| crystal | space group | method | calculated bandgap energy [eV] |
|---|---|---|---|
| HfTe3 | P2_1/m | vdW-DF-cx | 0.00 |